Relaxed structures from a DFT study of these cases:
- an O vacancy with added 2 H near the interface of Al2O3 on As-terminated In0.5Ga0.5As(001)
- an O vacancy near the interface of Al2O3 on As-terminated In0.5Ga0.5As(001)

They can include metastable forms and reference structures, such as a clean host or a free molecule. Learned potentials proposed many of the starting structures, and made any amorphous part.

A periodic cell (Al58As56Ga24H6In24O80, charge -2), relaxed in r2SCAN:
248
Lattice="11.849 0 0 0 11.7451 0 -0.5169 -0.4714 31.2563" pbc="T T T"
As 1.041 0.621 0.266
As 8.206 7.605 0.299
As 8.788 1.662 0.406
As 10.643 4.663 0.386
H 5.215 5.413 0.359
As 0.615 6.371 0.471
As 3.617 9.36 0.585
As 9.753 9.499 0.693
In 6.363 2.544 1.155
In 5.908 8.624 1.545
In 11.694 2.536 1.566
Ga 2.853 11.465 1.634
Ga 2.626 5.601 1.81
Ga 9.074 5.75 1.908
In -0.022 8.463 1.924
Ga 8.861 11.518 1.881
As 4.416 1.291 2.885
As 7.473 4.149 3.042
As 4.259 7.051 3.125
As 1.473 3.951 3.233
As 1.553 10.021 3.3
As 7.391 10.015 3.266
As 10.278 1.178 3.386
As 10.245 7.122 3.536
Ga 3.03 2.61 4.55
Ga 8.792 2.684 4.639
In 5.82 5.522 4.581
In 5.749 11.551 4.601
Ga 2.934 8.499 4.666
In -0.012 5.466 4.778
Ga 8.751 8.564 4.803
In -0.04 11.414 4.834
As 7.412 1.191 6.131
As 1.641 1.182 6.16
As 4.279 4.068 6.152
As 10.136 4.087 6.22
As 1.562 7.034 6.179
As 7.378 7.004 6.166
As 4.253 10.012 6.161
As 10.148 9.98 6.272
In -0.048 2.603 7.601
Ga 2.9 5.545 7.604
In 5.825 8.512 7.627
Ga 8.766 11.481 7.632
In 5.842 2.612 7.657
Ga 8.778 5.582 7.654
In -0.077 8.462 7.669
Ga 2.9 11.442 7.665
As 10.168 1.159 9.1
As 1.515 4.103 9.105
As 4.233 7.014 9.103
As 1.511 9.967 9.147
As 7.421 9.99 9.119
As 4.252 1.152 9.18
As 7.418 4.101 9.153
As 10.143 7.027 9.171
Ga 2.857 2.643 10.588
Ga 8.804 2.607 10.566
In -0.104 5.524 10.607
In 5.785 5.553 10.611
Ga 2.877 8.462 10.577
Ga 8.771 8.533 10.603
In -0.124 11.429 10.599
In 5.841 11.41 10.643
As 1.464 1.196 12.053
As 7.45 1.162 12.099
As 10.148 4.026 12.08
As 4.212 4.072 12.131
As 1.505 7.006 12.073
As 7.358 7.066 12.063
As 4.26 9.881 12.083
As 10.127 9.989 12.122
Ga 8.716 5.529 13.413
Ga 2.865 11.424 13.4
In -0.076 8.504 13.525
In -0.118 2.597 13.633
In 5.833 2.587 13.591
Ga 2.827 5.544 13.582
Ga 8.761 11.453 13.624
In 5.819 8.463 13.693
As 10.087 6.952 14.831
As 4.202 1.041 14.934
As 1.482 10.093 14.917
As 7.353 4.208 15.028
As 1.468 4.094 15.124
As 10.129 1.161 15.178
As 4.137 6.975 15.153
As 7.42 10 15.156
Ga 2.788 2.417 16.447
In 11.571 5.56 16.447
Ga 8.909 8.426 16.403
Ga 2.834 8.683 16.43
Ga 8.697 2.747 16.465
In 5.551 11.261 16.623
In -0.053 11.439 16.648
In 5.713 5.494 16.696
As 0.753 7.75 17.54
H 8.354 0.242 17.846
As 7.247 1.274 17.819
As 2.003 0.643 17.886
As 4.469 3.432 17.902
As 10.728 9.318 17.885
As 7.422 7.092 17.982
As 9.988 4.328 18.143
As 4.12 9.731 18.236
H 1.074 7.521 19.003
Al 5.899 8.472 19.265
Al 2.836 4.101 19.426
H 9.98 8.025 19.441
O 9.566 -0.192 19.745
O 1.242 4.812 19.718
H 6.255 5.415 19.695
Al 8.788 5.918 19.679
Al -0.259 3.812 19.839
O 6.77 9.856 19.998
O -0.077 2.051 20.097
Al 1.515 1.19 20.168
Al 7.408 1.827 20.226
O 9.655 7.47 20.224
O 4.477 0.588 20.352
Al 10.311 1.126 20.52
O 9.069 2.426 20.524
O 3.609 5.329 20.525
Al 8.253 10.736 20.491
Al 4.44 2.243 20.614
O 2.607 2.667 20.66
O 6.099 2.922 20.689
Al 5.566 11.077 20.697
Al 5.27 5.902 20.812
O 5.234 7.686 20.847
Al 1.971 6.019 21.007
O 7.126 0.271 21.061
O 1.167 0.041 21.403
O 8.527 5.2 21.365
O 2.535 7.684 21.388
O 10.965 4.146 21.49
O 0.282 6.613 21.607
Al 9.984 8.367 21.732
O 9.075 9.922 21.841
Al 9.213 3.561 21.917
O -0.277 9.113 21.919
Al 4.033 8.501 21.97
O 4.692 10.198 22.021
O 10.427 0.8 22.282
O 6.102 5.346 22.343
O 4.332 2.907 22.391
Al 6.088 3.521 22.411
Al 1.064 8.02 22.427
O 1.833 4.915 22.452
Al 0.653 10.582 22.484
O 7.726 2.771 22.64
Al 0.046 5.179 22.581
Al 2.614 3.357 22.651
Al 7.787 6.072 22.826
O 9.2 7.294 22.915
O 1.942 9.542 23.072
O 1.14 2.575 23.245
Al 9.656 10.973 23.205
Al 11.318 1.961 23.309
O 10.036 3.167 23.565
Al 4.731 11.148 23.587
O 5.802 0.933 23.699
O 4.067 7.857 23.662
O 11.337 10.872 23.868
O 8.411 0.206 24.004
Al 7.375 1.663 24.007
O 3.468 0.678 24.096
O 7.012 7.257 24.118
O 1.201 7.414 24.088
O 6.024 3.312 24.254
O 8.219 5.015 24.299
O 11.313 5.35 24.257
Al 4.559 2.121 24.427
O 6.085 10.218 24.373
O 8.969 9.6 24.469
O 3.147 3.47 24.552
Al 8.705 7.875 24.561
Al 2.554 8.686 24.585
Al 5.344 7.311 24.74
Al 9.866 4.421 24.833
O 3.717 10.119 24.846
O -0.11 1.574 24.992
Al 7.662 10.636 24.982
Al 1.441 2.585 25.134
Al 6.632 4.706 25.123
O 5.096 5.611 25.268
Al 0.778 6.123 25.289
Al -0.2 -0.106 25.427
Al 2.953 -0.129 25.652
Al 3.546 4.768 25.78
O 7.728 1.762 25.855
O 2.463 6.089 25.879
O 9.439 7.16 25.928
O 1.297 10.92 25.938
Al 5.262 10.003 25.988
O 0.892 3.954 26.101
O 2.369 1.499 26.208
O 4.855 2.204 26.263
O 5.282 8.232 26.251
O 2.177 8.618 26.324
O 9.755 3.571 26.372
O 10.221 0.191 26.459
Al 9.386 1.792 26.593
O 7.047 10.378 26.605
O 6.802 4.178 26.762
O 0.225 6.868 26.792
O 4.371 11.316 26.829
Al 6.449 2.429 26.939
Al 10.538 7.682 27.174
O 11.071 9.394 27.227
Al 1.068 9.726 27.348
O 3.291 4.027 27.422
Al 2.058 7.144 27.441
Al 3.358 2.212 27.507
Al 1.066 3.866 27.875
Al 5.161 7.762 27.989
Al 10.523 10.952 27.971
O 3.757 6.719 28.17
O 9.245 2.093 28.332
Al 9.621 3.843 28.275
Al 6.691 4.986 28.337
Al 7.587 10.171 28.294
O 0.36 11.29 28.343
O 6.536 6.723 28.37
O 1.694 2.274 28.537
O 8.283 8.621 28.46
Al 4.659 -0.341 28.609
O 11.29 4.262 28.576
O 1.562 5.543 28.592
O 6.754 2.218 28.659
O 8.409 5.058 28.734
O 1.686 8.597 28.653
O 4.656 9.319 28.678
O 8.954 11.256 28.67
O 4.304 1.5 28.828
O 10.292 6.906 28.776
O 6.441 -0.393 29.011
Al 3.512 5.128 28.967
O 5.264 4.322 29.084
Al 8.384 6.987 29.092
O 2.89 11.15 29.114
Al 1.47 0.591 29.338
Al 7.92 0.937 29.307
Al -0.159 5.867 29.321
Al 3.029 9.39 29.544
Al 5.315 2.627 29.812
H 9.596 9.353 30.523
As 3.412 4.234 31.244

A periodic cell (Al58As56Ga24H6In24O80, charge -2), relaxed in r2SCAN:
248
Lattice="11.849 0 0 0 11.7451 0 -0.5169 -0.4714 31.2563" pbc="T T T"
As 1.039 0.624 0.269
As 8.206 7.607 0.302
As 8.791 1.667 0.404
As 10.648 4.677 0.393
H 5.224 5.412 0.356
As 0.624 6.38 0.479
As 3.618 9.365 0.587
As 9.752 9.505 0.691
In 6.367 2.549 1.155
In 5.912 8.636 1.543
In 11.703 2.55 1.566
Ga 2.858 11.474 1.631
Ga 2.636 5.614 1.812
Ga 9.079 5.762 1.914
In -0.018 8.478 1.92
Ga 8.864 11.529 1.881
As 4.42 1.304 2.883
As 7.476 4.16 3.04
As 4.265 7.066 3.127
As 1.479 3.967 3.235
As 1.558 10.035 3.298
As 7.393 10.03 3.265
As 10.281 1.195 3.383
As 10.251 7.139 3.537
Ga 3.036 2.626 4.549
Ga 8.798 2.703 4.638
In 5.827 5.538 4.578
In 5.755 11.569 4.601
Ga 2.939 8.516 4.667
In -0.005 5.485 4.778
Ga 8.756 8.584 4.801
In -0.032 11.435 4.827
As 7.417 1.212 6.13
As 4.284 4.088 6.148
As 1.646 1.202 6.156
As 10.14 4.108 6.219
As 7.382 7.024 6.161
As 1.565 7.056 6.181
As 4.256 10.034 6.16
As 10.155 10.004 6.265
In -0.041 2.625 7.596
Ga 2.907 5.567 7.601
In 5.829 8.533 7.622
Ga 8.776 11.505 7.628
In 5.848 2.638 7.654
Ga 8.781 5.607 7.651
In -0.074 8.491 7.665
Ga 2.905 11.466 7.663
As 10.174 1.186 9.098
As 1.521 4.128 9.099
As 4.237 7.038 9.101
As 1.512 9.996 9.146
As 7.431 10.011 9.107
As 4.254 1.182 9.176
As 7.419 4.131 9.151
As 10.142 7.059 9.165
Ga 8.809 2.639 10.561
Ga 2.863 2.677 10.588
In -0.1 5.557 10.589
In 5.789 5.581 10.616
Ga 2.878 8.488 10.57
Ga 8.77 8.559 10.605
In 5.853 11.436 10.62
In -0.116 11.464 10.602
As 1.473 1.236 12.058
As 7.449 1.192 12.08
As 4.21 4.108 12.14
As 10.15 4.072 12.066
As 1.503 7.032 12.064
As 7.357 7.096 12.075
As 4.275 9.908 12.058
As 10.13 10.021 12.118
Ga 8.72 5.558 13.422
Ga 2.898 11.456 13.373
In -0.082 8.524 13.516
In 5.84 2.612 13.58
In -0.108 2.668 13.622
Ga 2.819 5.583 13.591
Ga 8.76 11.492 13.607
In 5.798 8.489 13.696
As 10.085 6.99 14.846
As 4.208 1.073 14.931
As 1.521 10.106 14.865
As 7.349 4.228 15.023
As 10.121 1.229 15.132
As 7.411 10.034 15.136
As 1.462 4.151 15.15
As 4.108 7.017 15.176
Ga 2.783 2.44 16.445
Ga 8.828 8.422 16.403
Ga 8.719 2.798 16.472
In 11.561 5.623 16.494
Ga 2.799 8.732 16.469
In -0.038 11.473 16.504
In 5.557 11.282 16.612
In 5.695 5.509 16.682
As 0.693 7.854 17.621
H 8.38 0.246 17.837
As 1.993 0.634 17.84
As 7.275 1.287 17.817
As 10.673 9.437 17.751
As 4.473 3.436 17.895
As 7.408 7.053 17.969
As 9.981 4.358 18.156
As 4.153 9.751 18.255
H 0.967 7.662 19.096
Al 5.892 8.412 19.257
H 10.198 10.76 19.253
Al 2.838 4.09 19.426
O 1.244 4.805 19.711
H 6.218 5.409 19.678
Al 8.839 6.011 19.727
Al -0.257 3.807 19.821
O 9.654 11.435 19.811
O 6.751 9.794 20.01
Al 1.529 1.162 20.131
O -0.065 2.035 20.056
Al 7.388 1.816 20.227
O 9.499 7.504 20.25
O 4.465 0.587 20.367
O 9.078 2.336 20.525
O 3.6 5.3 20.549
Al 10.377 1.128 20.583
Al 4.428 2.24 20.626
Al 8.198 10.624 20.567
Al 5.514 11.029 20.641
O 2.598 2.644 20.651
O 6.089 2.91 20.689
Al 5.264 5.879 20.823
O 5.206 7.661 20.842
O 7.137 0.227 21.004
Al 1.96 5.992 21.02
O 1.096 -0.002 21.335
O 8.526 5.136 21.381
O 2.514 7.661 21.385
O 10.973 4.085 21.49
O 0.266 6.582 21.61
Al 9.964 8.288 21.674
Al 9.208 3.525 21.914
O -0.3 9.092 21.912
O 9.072 9.894 21.888
Al 4.012 8.48 21.965
O 4.679 10.177 22.009
O 10.437 0.778 22.309
O 6.106 5.329 22.347
O 4.325 2.896 22.394
Al 6.091 3.507 22.414
Al 1.037 8.003 22.418
O 1.812 4.884 22.462
Al 0.631 10.554 22.466
O 7.72 2.72 22.621
Al 0.024 5.151 22.58
Al 2.605 3.337 22.669
Al 7.816 6.052 22.821
O 9.225 7.26 22.965
O 1.934 9.53 23.055
Al 11.309 1.947 23.341
O 1.14 2.531 23.258
Al 9.652 10.895 23.269
O 10.023 3.146 23.575
Al 4.729 11.127 23.578
O 5.802 0.91 23.69
O 4.055 7.838 23.657
O 11.345 10.845 23.882
O 8.405 0.17 24.011
Al 7.375 1.634 24.007
O 3.467 0.659 24.093
O 7.01 7.23 24.127
O 1.186 7.411 24.084
O 6.029 3.288 24.252
O 8.213 4.986 24.304
O 11.311 5.322 24.264
Al 4.561 2.099 24.426
O 6.077 10.196 24.375
O 8.965 9.573 24.517
O 3.142 3.447 24.556
Al 8.706 7.839 24.582
Al 2.542 8.673 24.577
Al 5.337 7.29 24.732
Al 9.856 4.406 24.842
O 3.709 10.1 24.839
O -0.12 1.555 25.016
Al 7.647 10.611 25.001
Al 1.44 2.56 25.148
Al 6.624 4.695 25.117
O 5.083 5.589 25.261
Al 0.765 6.126 25.281
Al -0.2 -0.129 25.442
Al 2.953 -0.149 25.652
Al 3.536 4.75 25.78
O 7.73 1.74 25.853
O 2.446 6.066 25.872
O 1.299 10.9 25.946
O 9.428 7.122 25.956
Al 5.247 9.978 25.989
O 0.886 3.918 26.117
O 2.371 1.474 26.212
O 5.27 8.208 26.245
O 4.856 2.179 26.26
O 2.171 8.596 26.319
O 9.751 3.552 26.379
O 10.213 0.164 26.464
Al 9.387 1.771 26.598
O 7.025 10.354 26.618
O 6.794 4.163 26.757
O 0.219 6.851 26.795
O 4.364 11.293 26.829
Al 6.449 2.413 26.933
Al 10.531 7.661 27.188
O 11.068 9.372 27.233
O 3.296 4.008 27.421
Al 2.051 7.122 27.439
Al 1.066 9.704 27.351
Al 3.358 2.195 27.508
Al 1.055 3.843 27.884
Al 5.153 7.74 27.984
Al 10.515 10.929 27.978
O 3.751 6.697 28.163
O 9.245 2.073 28.336
Al 9.615 3.825 28.276
Al 6.686 4.971 28.333
Al 7.576 10.15 28.304
O 0.353 11.27 28.347
O 6.531 6.706 28.37
O 1.694 2.255 28.54
O 8.284 8.603 28.464
Al 4.655 -0.357 28.609
O 11.283 4.242 28.588
O 1.557 5.519 28.594
O 6.753 2.198 28.652
O 8.402 5.039 28.736
O 1.686 8.576 28.653
O 4.652 9.297 28.675
O 8.945 11.236 28.674
O 4.303 1.483 28.829
O 10.29 6.887 28.789
O 6.434 -0.411 29.022
Al 3.508 5.108 28.965
O 5.263 4.304 29.083
Al 8.381 6.968 29.095
O 2.885 11.132 29.112
Al 1.466 0.573 29.337
Al 7.916 0.921 29.308
Al -0.162 5.846 29.332
Al 3.027 9.372 29.542
Al 5.318 2.611 29.808
H 9.592 9.356 30.521
As 3.418 4.235 31.251

A periodic cell (Al58As56Ga24H6In24O80), relaxed in r2SCAN:
248
Lattice="11.849 0 0 0 11.7451 0 -0.5169 -0.4714 31.2563" pbc="T T T"
As 0.959 0.728 0.222
As 7.955 2.112 0.22
As 4.139 4.686 0.166
As 8.123 7.71 0.254
As 10.624 4.757 0.371
H 5.243 5.703 0.412
As 0.637 6.438 0.471
As 3.493 9.329 0.606
As 9.608 9.668 0.647
In 11.794 2.709 1.578
In 5.8 8.68 1.559
Ga 2.657 11.419 1.607
In 5.721 2.892 1.67
Ga 8.527 11.716 1.737
Ga 9.004 5.871 1.845
Ga 2.613 5.655 1.88
In 11.687 8.536 1.891
As 4.12 1.238 3.018
As 10.087 1.322 3.126
As 7.386 4.35 3.122
As 4.186 7.123 3.173
As 7.272 10.111 3.22
As 1.427 4.053 3.302
As 1.399 10.058 3.301
As 10.136 7.2 3.519
Ga 8.685 2.75 4.594
Ga 2.851 2.637 4.682
In 5.707 5.64 4.7
Ga 2.808 8.553 4.68
In 11.584 11.524 4.679
In 5.66 11.581 4.655
In 11.722 5.561 4.792
Ga 8.652 8.655 4.784
As 1.436 1.183 6.141
As 7.337 1.257 6.104
As 4.186 4.095 6.181
As 10.04 4.123 6.179
As 1.477 7.076 6.188
As 7.303 7.111 6.19
As 4.136 10.048 6.157
As 10.051 10.069 6.224
In 11.684 2.652 7.617
Ga 2.81 5.571 7.629
Ga 8.692 5.621 7.64
In 11.676 8.53 7.635
Ga 8.675 11.534 7.628
In 5.773 2.651 7.675
In 5.718 8.578 7.658
Ga 2.765 11.459 7.654
As 4.168 1.159 9.133
As 10.081 1.191 9.095
As 1.434 4.114 9.099
As 7.359 4.136 9.141
As 4.16 7.032 9.1
As 10.084 7.055 9.125
As 1.418 9.976 9.136
As 7.343 10.037 9.108
Ga 2.795 2.638 10.573
Ga 8.745 2.646 10.576
In 11.667 5.539 10.596
In 5.743 5.593 10.614
Ga 2.773 8.442 10.573
Ga 8.706 8.553 10.568
In 5.76 11.443 10.644
In 11.65 11.452 10.586
As 1.411 1.181 12.034
As 7.376 7.057 12.05
As 4.17 9.871 12.025
As 7.412 1.182 12.077
As 10.112 4.033 12.093
As 4.157 4.087 12.079
As 1.434 6.961 12.082
As 10.061 9.998 12.078
Ga 2.767 11.358 13.382
In 5.827 2.665 13.529
Ga 8.738 5.549 13.48
In -0.214 8.441 13.475
In -0.137 2.589 13.633
Ga 2.768 5.469 13.612
In 5.761 8.448 13.578
Ga 8.764 11.495 13.614
As 4.198 1.037 14.774
As 1.393 9.945 14.863
As 7.365 4.182 15.036
As 4.167 6.94 15.049
As 10.073 6.963 14.959
As 7.342 10.002 15.003
As 10.191 1.136 15.217
As 1.425 3.994 15.2
Ga 2.741 8.515 16.334
Ga 2.879 2.246 16.41
Ga 8.686 8.464 16.37
In 5.683 11.442 16.44
Ga 8.781 2.788 16.501
In 5.635 5.416 16.65
In -0.116 5.713 16.597
In -0.176 11.088 16.64
H 2.664 6.054 17.744
H 8.413 0.235 17.779
As 7.331 1.287 17.819
As 2.092 0.258 17.936
As 4.477 3.31 17.899
As 7.195 7.128 17.918
H 11.072 8.252 17.924
As 3.936 10.09 17.882
As 1.607 7.133 18.024
As 10.157 9.459 18.03
As 9.992 4.416 18.129
Al 5.803 8.556 19.321
Al 2.871 4.075 19.419
O 9.563 -0.091 19.741
O 1.25 4.679 19.733
H 6.293 5.451 19.743
Al 8.758 5.997 19.708
Al -0.261 3.746 19.823
O 0.033 1.965 19.943
O 6.733 9.902 19.963
Al 1.624 1.102 20.2
O 9.444 7.466 20.235
O 4.544 0.539 20.326
Al 7.517 1.797 20.259
Al 8.338 10.67 20.417
Al 10.399 1.136 20.523
O 9.167 2.44 20.517
O 3.63 5.318 20.48
Al 4.507 2.204 20.582
O 2.678 2.591 20.606
O 6.16 2.882 20.668
Al 5.26 5.936 20.822
O 5.147 7.738 20.821
Al 5.674 11.118 20.812
Al 1.946 6.043 20.879
O 7.234 0.241 21.098
O 1.253 -0.003 21.444
O 8.558 5.125 21.375
O 2.532 7.65 21.429
O 11.053 4.016 21.524
O 0.271 6.561 21.612
Al 10 8.282 21.616
O 9.127 9.886 21.8
Al 9.271 3.541 21.929
O -0.247 9.067 21.921
Al 3.966 8.532 22.02
O 4.722 10.201 22.047
O 10.533 0.791 22.272
O 6.134 5.365 22.339
O 4.377 2.879 22.373
Al 6.143 3.525 22.378
O 1.902 4.913 22.398
Al 1.06 7.952 22.45
Al 0.703 10.514 22.476
O 7.768 2.728 22.597
Al 0.125 5.112 22.576
Al 2.667 3.368 22.656
Al 7.878 6.06 22.791
O 9.275 7.254 22.937
O 2.017 9.49 23.064
Al 9.729 10.887 23.161
Al 11.376 1.958 23.316
O 1.202 2.57 23.268
O 10.062 3.123 23.601
Al 4.776 11.126 23.613
O 5.868 0.904 23.667
O 4.103 7.849 23.692
Al 7.481 1.578 23.913
O 11.398 10.822 23.858
O 8.479 0.116 23.951
O 3.526 0.654 24.11
O 1.22 7.407 24.14
O 6.057 3.328 24.228
O 7.076 7.201 24.173
O 8.287 4.989 24.267
O 11.415 5.277 24.28
Al 4.622 2.105 24.365
O 6.132 10.18 24.379
O 9.047 9.532 24.48
O 3.201 3.443 24.555
Al 8.804 7.806 24.568
Al 2.598 8.66 24.601
Al 9.917 4.412 24.83
Al 5.397 7.315 24.752
O 3.769 10.095 24.869
Al 7.735 10.565 24.949
O -0.055 1.536 25.002
Al 6.67 4.762 25.04
Al 1.516 2.537 25.156
O 5.116 5.619 25.256
Al 0.818 6.114 25.327
Al -0.139 -0.156 25.404
Al 3.011 -0.162 25.666
O 7.882 1.774 25.726
Al 3.611 4.735 25.772
O 2.499 6.028 25.931
O 9.558 7.078 25.93
O 1.354 10.865 25.937
Al 5.328 9.981 25.997
O 2.437 1.448 26.248
O 4.932 2.111 26.203
O 0.984 3.858 26.183
O 5.331 8.215 26.289
O 2.252 8.56 26.349
O 9.838 3.57 26.384
O 10.298 0.14 26.468
Al 9.512 1.775 26.536
O 7.133 10.363 26.59
Al 6.555 2.44 26.705
O 6.838 4.202 26.685
O 0.301 6.788 26.903
O 4.419 11.258 26.871
Al 10.592 7.641 27.211
O 11.144 9.345 27.257
Al 1.136 9.667 27.346
O 3.499 3.963 27.418
Al 3.504 2.147 27.497
Al 2.151 7.087 27.47
Al 1.116 3.766 27.935
Al 5.215 7.722 28.018
Al 10.616 10.922 27.978
Al 9.693 3.807 28.244
O 3.842 6.634 28.245
O 9.367 2.035 28.309
Al 6.763 4.945 28.286
Al 7.688 10.118 28.262
O 6.888 2.124 28.377
O 6.598 6.678 28.376
O 8.388 8.564 28.397
O 0.459 11.237 28.359
Al 4.747 -0.414 28.635
O 1.838 2.231 28.59
O 11.354 4.206 28.621
O 8.467 5.005 28.716
O 1.695 5.392 28.681
O 1.759 8.543 28.669
O 9.049 11.212 28.721
O 10.34 6.854 28.81
O 4.709 9.264 28.75
O 4.445 1.451 28.871
Al 3.629 4.987 28.95
O 6.539 11.281 28.995
Al 8.438 6.941 29.072
Al 7.996 0.912 29.166
O 5.433 4.206 29.168
O 2.979 11.13 29.185
Al 1.554 0.556 29.339
Al -0.077 5.829 29.294
Al 3.071 9.359 29.573
Al 5.669 2.463 29.668
H 9.524 9.406 30.477

A periodic cell (Al58As56Ga24H6In24O80, charge -2), relaxed in r2SCAN:
248
Lattice="11.849 0 0 0 11.7451 0 -0.5169 -0.4714 31.2563" pbc="T T T"
As 0.968 0.742 0.216
As 7.951 2.125 0.189
As 4.143 4.699 0.159
As 8.12 7.71 0.248
As 10.618 4.761 0.369
H 5.245 5.717 0.408
As 0.63 6.444 0.46
As 3.485 9.335 0.601
As 9.602 9.67 0.646
In 11.789 2.714 1.581
In 5.789 8.681 1.567
Ga 2.652 11.426 1.612
Ga 8.521 -0.022 1.729
In 5.72 2.9 1.659
Ga 8.999 5.874 1.848
Ga 2.609 5.663 1.87
In 11.681 8.537 1.895
As 4.117 1.246 3.021
As 10.076 1.327 3.125
As 7.377 4.354 3.125
As 4.175 7.126 3.179
As 7.262 10.122 3.218
As 1.422 4.065 3.3
As 1.389 10.066 3.307
As 10.129 7.203 3.523
Ga 8.673 2.752 4.608
Ga 2.839 2.647 4.69
In 5.695 5.641 4.713
Ga 2.798 8.557 4.696
In 11.569 11.53 4.693
In 5.649 11.584 4.669
In 11.714 5.564 4.809
Ga 8.642 8.66 4.792
As 1.417 1.2 6.146
As 7.322 1.264 6.117
As 4.17 4.101 6.192
As 10.029 4.124 6.189
As 1.464 7.085 6.204
As 7.289 7.119 6.195
As 4.126 10.05 6.172
As 10.033 10.075 6.234
In 5.749 2.651 7.7
In 11.666 2.658 7.656
Ga 2.795 5.578 7.661
Ga 8.676 5.625 7.659
In 11.659 8.54 7.663
In 5.708 8.577 7.691
Ga 2.742 11.47 7.665
Ga 8.654 11.534 7.658
As 4.136 1.159 9.145
As 10.06 1.189 9.119
As 1.417 4.125 9.129
As 7.334 4.145 9.149
As 4.145 7.037 9.128
As 10.063 7.06 9.137
As 1.393 10.002 9.148
As 7.323 10.043 9.14
Ga 2.77 2.631 10.619
Ga 8.706 2.643 10.601
In 11.651 5.563 10.638
Ga 2.757 8.476 10.597
Ga 8.698 8.555 10.614
In 11.627 11.46 10.645
In 5.72 5.581 10.661
In 5.709 11.434 10.684
As 1.396 1.175 12.089
As 7.357 1.178 12.085
As 10.084 4.037 12.087
As 4.144 4.061 12.113
As 1.417 7.019 12.088
As 7.343 7.069 12.071
As 4.125 9.883 12.083
As 10.056 9.986 12.129
Ga 8.713 5.547 13.491
Ga 2.732 11.358 13.517
In 5.758 2.583 13.62
Ga 2.76 5.52 13.595
In -0.155 8.507 13.59
In 5.732 8.454 13.639
Ga 8.684 11.469 13.635
In -0.177 2.603 13.663
As 4.111 1.038 14.938
As 10.061 6.977 14.94
As 7.321 4.182 15.018
As 1.377 4.12 15.123
As 4.139 6.933 15.082
As 1.382 9.995 15.075
As 7.26 10.024 15.069
As 10.097 1.135 15.166
Ga 2.674 2.407 16.442
Ga 8.634 8.41 16.352
Ga 8.723 2.767 16.47
Ga 2.822 8.521 16.499
In -0.16 5.738 16.61
In 5.489 11.297 16.648
In 5.638 5.415 16.687
In -0.266 11.304 16.795
H 8.356 0.212 17.744
As 1.891 0.602 17.843
As 7.268 1.262 17.782
H 2.591 6.014 17.771
As 4.454 3.31 17.872
As 7.33 6.977 17.942
As 9.994 9.545 17.993
As 10.027 4.332 18.104
As 1.562 7.112 18.075
H 10.983 8.405 18.113
As 4.113 9.718 18.208
Al 5.905 8.441 19.22
Al 2.875 4.059 19.42
O 9.595 -0.039 19.729
H 6.265 5.317 19.699
Al 8.859 5.954 19.663
Al -0.263 3.789 19.84
O 1.264 4.679 19.762
O 6.814 9.798 19.938
O -0.012 2.057 20.149
Al 1.555 1.164 20.151
Al 7.509 1.744 20.199
O 9.597 7.393 20.205
Al 8.402 10.608 20.304
O 4.565 0.509 20.36
O 9.124 2.454 20.533
O 3.642 5.297 20.496
Al 10.369 1.176 20.562
Al 4.514 2.166 20.598
O 2.689 2.606 20.67
O 6.171 2.832 20.69
Al 5.694 11.025 20.696
Al 5.3 5.867 20.795
O 5.275 7.65 20.828
Al 1.98 6.06 20.869
O 7.252 0.178 21.015
O 8.532 5.13 21.34
O 1.24 0.018 21.395
O 2.599 7.663 21.438
O 11.001 4.137 21.515
O 0.324 6.605 21.611
Al 10.051 8.268 21.58
O 9.172 9.87 21.75
Al 9.258 3.567 21.919
O -0.211 9.079 21.888
Al 4.102 8.467 21.955
O 4.78 10.153 22.018
O 10.499 0.782 22.298
O 4.393 2.853 22.408
Al 6.159 3.494 22.384
O 1.901 4.907 22.406
O 6.147 5.328 22.351
Al 1.116 7.994 22.43
Al 0.711 10.539 22.437
O 7.789 2.745 22.644
Al 2.654 3.337 22.569
Al 0.134 5.161 22.562
Al 7.88 6.056 22.752
O 9.28 7.249 22.905
O 1.994 9.533 23.088
Al 9.738 10.891 23.108
Al 11.387 1.947 23.303
O 1.214 2.544 23.259
O 10.098 3.131 23.583
Al 4.804 11.117 23.556
O 5.889 0.898 23.672
O 4.133 7.858 23.676
O 11.4 10.82 23.836
O 8.49 0.092 23.944
Al 7.505 1.554 23.903
O 3.542 0.643 24.083
O 1.258 7.417 24.123
O 6.058 3.332 24.248
O 8.313 4.998 24.246
O 7.085 7.179 24.176
Al 4.623 2.11 24.327
O 11.429 5.304 24.277
O 6.149 10.164 24.359
Al 8.819 7.786 24.539
O 9.06 9.509 24.459
O 3.198 3.433 24.558
Al 2.625 8.679 24.567
Al 5.408 7.32 24.745
Al 9.938 4.417 24.803
O 3.794 10.099 24.853
Al 7.752 10.538 24.923
O -0.059 1.54 25.002
Al 6.683 4.787 25.002
Al 1.535 2.54 25.132
O 5.12 5.629 25.255
Al 0.839 6.139 25.299
Al -0.131 -0.162 25.373
Al 3.027 -0.162 25.633
O 7.915 1.776 25.709
Al 3.62 4.726 25.747
O 2.506 6.019 25.931
O 9.566 7.081 25.922
O 1.362 10.868 25.926
Al 5.339 9.988 25.968
O 2.446 1.439 26.233
O 4.941 2.101 26.19
O 0.987 3.838 26.181
O 5.345 8.223 26.286
O 2.275 8.564 26.327
O 9.855 3.58 26.363
O 10.316 0.131 26.456
Al 9.548 1.778 26.5
Al 6.571 2.458 26.649
O 7.149 10.364 26.572
O 6.858 4.221 26.657
O 0.32 6.795 26.89
O 4.426 11.25 26.863
Al 10.61 7.641 27.191
O 11.16 9.343 27.25
Al 1.154 9.668 27.321
O 3.512 3.961 27.406
Al 2.171 7.095 27.445
Al 3.525 2.143 27.465
Al 1.125 3.757 27.923
Al 5.227 7.727 28.008
Al 10.633 10.923 27.961
Al 9.703 3.813 28.208
O 3.854 6.637 28.238
Al 7.7 10.127 28.241
O 9.386 2.039 28.281
O 6.903 2.135 28.332
Al 6.775 4.947 28.259
O 6.609 6.68 28.367
O 8.39 8.572 28.405
O 0.473 11.232 28.358
Al 4.759 -0.411 28.619
O 1.849 2.227 28.583
O 11.361 4.206 28.614
O 8.479 5.007 28.7
O 1.705 5.384 28.676
O 1.778 8.548 28.651
O 9.064 11.217 28.707
O 10.351 6.856 28.793
O 4.723 9.262 28.758
O 4.457 1.453 28.854
Al 3.637 4.985 28.93
O 6.553 11.29 28.974
Al 8.013 0.927 29.125
Al 8.446 6.942 29.056
O 5.447 4.21 29.153
O 2.996 11.134 29.188
Al 1.568 0.558 29.326
Al -0.064 5.83 29.274
Al 5.692 2.464 29.627
Al 3.083 9.363 29.565
H 9.519 9.409 30.476
